GaSe, sheet by DFT-PBE => EA 4.0 eV